Computed values

Al2Hf3Ba3 (P-4m2, #115) (under 6 GPa pressure) was studied in PET-MAD-S 1.6 (machine-learned potential), where its V/N equals 25.4 A^3/atom.

Within optB88-vdW, CaZrRh2In10 (Pmmm) (-3.6% uniaxial strain along [001]) is found to have a V/N of 22.9 A^3/atom.